DFT results

Within r2SCAN+rVV10, Na2GeSe3 (P21/c) is found to have a mean atomic volume of 25.9 Å³/atom.